Simulation summary

r²SCAN-D4//ωB97X-D3(BJ) predicts that the gas-phase dissociative ionization e⁻ + GeMe3(SiMe3) → GeMe3 + SiMe3⁺ + 2 e⁻ (remark: not checked against measurements) has a thermochemical reaction threshold ΔE(0 K) of 9.32 eV.
r²SCAN-D4//ωB97X-D3(BJ) gives the gas-phase dissociative electron attachment e⁻ + Mo(CO)(PMe3) → Mo(CO)⁻ + PMe3 (remark: not checked against measurements; a ground state's spin is unsure) a thermochemical reaction threshold ΔE(0 K) of 0.92 eV.
r²SCAN-D4//ωB97X-D3(BJ) predicts that the gas-phase dissociative electron attachment e⁻ + Te(iPr)F → TeF⁻ + iPr (remark: not checked against measurements) has a thermochemical reaction threshold ΔE(0 K) of -0.11 eV.
B2GP-PLYP-D3(BJ)//ωB97X-D3(BJ) gives the gas-phase ion-pair formation e⁻ + GeH2(NCMe) → GeH2⁻ + MeCN⁺ + e⁻ (NCMe: acetonitrile) (remark: not checked against measurements) a thermochemical reaction threshold ΔE(0 K) of 11.75 eV.
B2GP-PLYP-D3(BJ)//ωB97X-D3(BJ) predicts that B⁻ formation via the gas-phase ion-pair process B(AsH₃) + e → B⁻ + AsH₃⁺ + e (remark: not checked against measurements) has a thermochemical reaction threshold ΔE(0 K) of 9.64 eV.
CCSD(T)//ωB97X-D3(BJ) predicts that the gas-phase dissociative electron attachment e⁻ + SiF2(OH)2 → SiF2(OH) + OH⁻ (remark: not checked against measurements) has a thermochemical reaction threshold ΔE(0 K) of 4.20 eV.
ωB97M-V//ωB97X-D3(BJ) predicts that the gas-phase dissociative electron attachment e⁻ + ZnF(NH2) → Zn(NH2)⁻ + F (remark: not checked against measurements) has a thermochemical reaction threshold ΔE(0 K) of 4.19 eV.
r²SCAN-D4//ωB97X-D3(BJ) gives the electron-impact fragmentation of CHF₂CHF₂ gas into the cation CHF₂CF₂⁺ and the atomic anion H⁻ (parent molecule: 1,1,2,2-tetrafluoroethane) (remark: not checked against measurements) a thermochemical reaction threshold ΔE(0 K) of 12.43 eV.
CCSD(T)//ωB97X-D3(BJ) predicts that the C₂HF⁺ + F + 2e⁻ channel in electron ionization of gas-phase CHF=CF (parent molecule: 1,2-difluorovinyl radical) (remark: not checked against measurements) has a thermochemical reaction threshold ΔE(0 K) of 13.49 eV.
ωB97M-V//ωB97X-D3(BJ) predicts that the gas-phase dissociative electron attachment e⁻ + SiCpF2 → SiCpF + F⁻ (remark: not checked against measurements) has a thermochemical reaction threshold ΔE(0 K) of 0.80 eV.
PBE0-D3(BJ)//ωB97X-D3(BJ) gives the gas-phase dissociative electron attachment e⁻ + InH2(OMe) → InH2 + OCH3⁻ (remark: not checked against measurements) a thermochemical reaction threshold ΔE(0 K) of 1.75 eV.
PBE0-D3(BJ)//ωB97X-D3(BJ) gives dissociative electron capture by gaseous GeF₂Cl₂ to give GeF₂Cl⁻ and atomic chlorine (remark: not checked against measurements) a thermochemical reaction threshold ΔE(0 K) of 0.16 eV.
r²SCAN-D4//ωB97X-D3(BJ) predicts that the gas-phase ion-pair formation e⁻ + EtCHO → CH3CH2CO⁺ + H⁻ + e⁻ (parent molecule: propanal) (remark: not checked against measurements) has a thermochemical reaction threshold ΔE(0 K) of 9.80 eV.
CCSD(T)//ωB97X-D3(BJ) predicts that the gas-phase ion-pair formation e⁻ + CFBrI2 → CFBrI⁺ + I⁻ + e⁻ (remark: not checked against measurements) has a thermochemical reaction threshold ΔE(0 K) of 6.69 eV.
r²SCAN-D4//ωB97X-D3(BJ) gives the gas-phase ion-pair formation e⁻ + Sn(vinyl) → Sn⁺ + C2H3⁻ + e⁻ (remark: not checked against measurements) a thermochemical reaction threshold ΔE(0 K) of 9.29 eV.
ωB97M-V//ωB97X-D3(BJ) gives the gas-phase dissociative ionization e⁻ + AlMe(OH2) → Al(OH2) + CH3⁺ + 2 e⁻ (remark: not checked against measurements; a structure keeps a stray imaginary mode) a thermochemical reaction threshold ΔE(0 K) of 12.83 eV.